Simulation summary

Q: What does DFT-PBEsol give for the (100) surface of CrB (Cmcm) (4.3 Å film)?
A: The work function Φ is 4.60 eV.
Measurements on CrB (Cmcm) find a work function of 3.03 eV (298 K).

Task: estimate the TASK result for a (001)-oriented surface of Mo2Si6W (Fmmm, no. 69) (t_film = 20.3 Å).
Answer: work function Φ 3.50 eV

Task: estimate the DFT-PBEsol result for the (010) surface of Cu2AsSe2S (Cmc21) (3.7 Å film).
Answer: work function Φ 5.40 eV

Q: What does HISS give for a (001) film of Bi2Ni3Te2 (roughly 12 angstroms thick, using the ordered phase's crystallographic axes, outermost bismuth atoms replaced by phosphorus)?
A: The work function Φ is 5.12 eV.